Calculated properties

CaPb$_{2}$Te$_{3}$ (Immm), +1% uniaxial deformation along [010] by DFT-HSE06 => computed bandgap energy 1.6 eV